Simulation summary

- gas-phase dissociative electron attachment e⁻ + S(OH)(OiPr) → S(OiPr) + OH⁻: B2GP-PLYP-D3(BJ)//ωB97X-D3(BJ) (remark: not checked against measurements) 0 K thermochemical limit for the reaction 1.24 eV
- reaction TiF(NH2)(g) + e⁻ → TiF⁺(g) + NH2⁻(g) + e⁻: ωB97M-V//ωB97X-D3(BJ) (remark: not checked against measurements) 0 K thermochemical limit for the reaction 10.15 eV
- the gas-phase dissociative electron attachment e⁻ + CH2SiMe3 → CH3Si(CH2)CH3 + CH3⁻, parent molecule: trimethylsilylmethyl radical: CCSD(T)//ωB97X-D3(BJ) (remark: not checked against measurements) 0 K thermochemical limit for the reaction 2.21 eV
- dissociative ionization of gaseous SiF3(OAc) into SiF2(OAc) + F⁺ + 2 e⁻ by electron impact: ωB97M-V//ωB97X-D3(BJ) (remark: not checked against measurements) 0 K thermochemical limit for the reaction 24.44 eV
- gas-phase dissociative electron attachment e⁻ + AlMe(OH) → Al(OH) + CH3⁻: ωB97M-V//ωB97X-D3(BJ) (remark: not checked against measurements) 0 K thermochemical limit for the reaction 1.21 eV
- gas-phase ion-pair formation e⁻ + TaCl5(NMe3) → TaCl5⁻ + NMe3⁺ + e⁻: ωB97M-V//ωB97X-D3(BJ) (remark: not checked against measurements) 0 K thermochemical limit for the reaction 6.10 eV
- electron-attachment-induced cleavage of vapor-phase PH2(OH) into neutral PH(OH) and the atomic hydrogen anion: PBE0-D3(BJ)//ωB97X-D3(BJ) (remark: not checked against measurements) 0 K thermochemical limit for the reaction 2.52 eV
- gas-phase negative ion formation via e⁻ + VH4 → VH3⁻ + H: B2GP-PLYP-D3(BJ)//ωB97X-D3(BJ) (remark: not checked against measurements) 0 K thermochemical limit for the reaction 0.19 eV
- gas-phase ion-pair formation e⁻ + Se(OH)(OiPr) → Se(OiPr)⁺ + OH⁻ + e⁻: B2GP-PLYP-D3(BJ)//ωB97X-D3(BJ) (remark: not checked against measurements) 0 K thermochemical limit for the reaction 9.34 eV
- the gas-phase dissociative ionization e⁻ + BMe2(NMe2) → BMe(NMe2) + CH3⁺ + 2 e⁻: ωB97M-V//ωB97X-D3(BJ) (remark: not checked against measurements) 0 K thermochemical limit for the reaction 14.15 eV
- gas-phase dissociative ionization e⁻ + Rh(hfac)(CO)2 → Rh(hfac)(CO)⁺ + CO + 2 e⁻, hfac: hexafluoroacetylacetonato: ωB97M-V//ωB97X-D3(BJ) (remark: not checked against measurements) 0 K thermochemical limit for the reaction 10.40 eV
- the gas-phase ion-pair formation e⁻ + BMe2(OAc) → BMe(OAc)⁺ + CH3⁻ + e⁻: ωB97M-V//ωB97X-D3(BJ) (remark: not checked against measurements) 0 K thermochemical limit for the reaction 9.88 eV
- gas-phase dissociative ionization e⁻ + ZnMeBr → ZnBr⁺ + CH3 + 2 e⁻: PBE0-D3(BJ)//ωB97X-D3(BJ) (remark: not checked against measurements) 0 K thermochemical limit for the reaction 11.76 eV
- the gas-phase dissociative ionization e⁻ + Lu(OH)3 → Lu(OH)2⁺ + OH + 2 e⁻: ωB97M-V//ωB97X-D3(BJ) (remark: not checked against measurements) 0 K thermochemical limit for the reaction 11.21 eV
- the gas-phase ion-pair formation e⁻ + InBr2I → InBrI⁺ + Br⁻ + e⁻: PBE0-D3(BJ)//ωB97X-D3(BJ) (remark: not checked against measurements) 0 K thermochemical limit for the reaction 7.44 eV
- the gas-phase dissociative ionization e⁻ + Bi(OMe) → Bi + OCH3⁺ (rearranged) + 2 e⁻: CCSD(T)//ωB97X-D3(BJ) (remark: not checked against measurements) 0 K thermochemical limit for the reaction 9.28 eV
- the gas-phase dissociative electron attachment e⁻ + GaMe3(NMe3) → GaMe3⁻ + NMe3: PBE0-D3(BJ)//ωB97X-D3(BJ) (remark: not checked against measurements) 0 K thermochemical limit for the reaction 0.95 eV
- gas-phase ion-pair formation e⁻ + SiEtCl2 → SiCl2⁻ + C2H5⁺ + e⁻: r²SCAN-D4//ωB97X-D3(BJ) (remark: not checked against measurements) 0 K thermochemical limit for the reaction 8.90 eV
- gas-phase ion-pair formation e⁻ + Ni(MeCp)(OH) → Ni(MeCp)⁺ + OH⁻ + e⁻: ωB97M-V//ωB97X-D3(BJ) (remark: not checked against measurements; a ground state's spin is unsure) 0 K thermochemical limit for the reaction 9.03 eV
- the gas-phase dissociative ionization e⁻ + CoBr → Co⁺ + Br + 2 e⁻: ωB97M-V//ωB97X-D3(BJ) (remark: not checked against measurements; the double hybrid and the other functionals disagree; includes a large, rough spin-orbit shift) 0 K thermochemical limit for the reaction 10.82 eV
- the gas-phase ion-pair formation e⁻ + GaCl2(NH2) → GaCl(NH2)⁺ + Cl⁻ + e⁻: r²SCAN-D4//ωB97X-D3(BJ) (remark: not checked against measurements) 0 K thermochemical limit for the reaction 8.30 eV
- gas-phase dissociative electron attachment e⁻ + SeH(OMe) → SeH⁻ + OCH3: PBE0-D3(BJ)//ωB97X-D3(BJ) (remark: not checked against measurements) 0 K thermochemical limit for the reaction -0.08 eV
- the gas-phase dissociative electron attachment e⁻ + SiOI → SiI + O⁻: CCSD(T)//ωB97X-D3(BJ) (remark: not checked against measurements) 0 K thermochemical limit for the reaction 4.21 eV
- the gas-phase dissociative electron attachment e⁻ + GeH2(OMe)2 → GeH(OMe)2⁻ + H: ωB97M-V//ωB97X-D3(BJ) (remark: not checked against measurements) 0 K thermochemical limit for the reaction 1.32 eV
- gas-phase dissociative electron attachment e⁻ + TaCl(OMe) → TaCl⁻ + OCH3: B2GP-PLYP-D3(BJ)//ωB97X-D3(BJ) (remark: not checked against measurements; a ground state's spin is unsure) 0 K thermochemical limit for the reaction 4.42 eV
- gas-phase ion-pair formation e⁻ + SnCl4(NHMe2) → SnCl3(NHMe2)⁺ + Cl⁻ + e⁻: B2GP-PLYP-D3(BJ)//ωB97X-D3(BJ) (remark: not checked against measurements) 0 K thermochemical limit for the reaction 6.48 eV
- reaction HfCl3(NH2)(g) + e⁻ → HfCl3⁺(g) + NH2⁻(g) + e⁻: ωB97M-V//ωB97X-D3(BJ) (remark: not checked against measurements) 0 K thermochemical limit for the reaction 11.77 eV
- the gas-phase dissociative ionization e⁻ + Rh(MeCp)(cod) → Rh(MeCp)⁺ + cod + 2 e⁻, cod: 1,5-cyclooctadiene: r²SCAN-D4//ωB97X-D3(BJ) (remark: not checked against measurements) 0 K thermochemical limit for the reaction 10.15 eV
- Cl⁻ formation from gaseous GeF2Cl by electron-induced ion-pair dissociation, leaving GeF2⁺: B2GP-PLYP-D3(BJ)//ωB97X-D3(BJ) (remark: not checked against measurements) 0 K thermochemical limit for the reaction 9.59 eV
- the gas-phase dissociative ionization e⁻ + WO2H(OiPr) → W(O)H(OiPr) + O⁺ + 2 e⁻: r²SCAN-D4//ωB97X-D3(BJ) (remark: not checked against measurements) 0 K thermochemical limit for the reaction 21.33 eV
- gas-phase negative ion formation via e⁻ + TiF2(NH2) → TiF(NH2)⁻ + F: r²SCAN-D4//ωB97X-D3(BJ) (remark: not checked against measurements) 0 K thermochemical limit for the reaction 6.09 eV
- gas-phase dissociative ionization e⁻ + Mo(Me-amd)2 → Mo(Me-amd) + Me-amd⁺ (rearranged) + 2 e⁻, Me-amd: N,N'-dimethylacetamidinato: ωB97M-V//ωB97X-D3(BJ) (remark: not checked against measurements) 0 K thermochemical limit for the reaction 12.99 eV